Simulation summary

Within PET-OMat-S (machine-learned potential), LaAgPdIn [R3m, No. 160] is found to have a lowest zone-center optical phonon frequency (negative if imaginary) of 57.05 cm⁻¹.